Calculated properties

When CoNiSi4 (P4/mmm) is calculated with DFT (PBEsol), the lattice constant a is 3.774 Å, the lattice constant c is 5.324 Å, the density is 5.035 g/cm³ and the mean distance to the nearest neighbour is 2.301 Å.
When GeSi3 (P3m1, trigonal) (-3% biaxial strain in the (0001) plane, other dimensions held) is calculated with DFT (PBE), the energy relative to the unstrained cell is 27.52 meV/atom and the mean in-plane stress, positive in tension is -7.332 GPa.